Calculated properties

Crystal; Space group; measured; Functional; Remark; Enthalpy of formation [eV per atom]
Al2AsSb; Pm; -; DFT-PBEsol; -; -0.2
Ba3In2As2P2; Cm; -; DFT-PBEsol; -; -0.8
UAsS; P4/nmm; -; DFT-r2SCAN; -; -1.5
Fe3As; Pm-3m; -; DFT (LDA); doubtful; 0.0
FrNa₂SbS₄; No. 121; -; DFT-PBEsol; -; -0.8
CsMoO3; P21/m; -; BLYP; -; -2.3
Fr₂Sb₃; No. 69; -; DFT-r2SCAN; -; -0.5
RhPt₂Al₄; No. 166; -; PET-OMat-S (machine-learned potential); -; -1.0
PdPt₃Sn₈; No. 221; -; LAK; doubtful: it includes the strain energy of another functional's geometry; -0.3
wurtzite zinc(II) selenide; No. 186; ZnSe (F-43m): formation enthalpy -163 kJ/mol (298 K); r²SCAN+rVV10; -; -0.8
Ta4SeS7; Pm; -; rev-vdW-DF2; -; -1.1
CdSn5Te6; C2/m; -; DFT-PBEsol; -; -0.3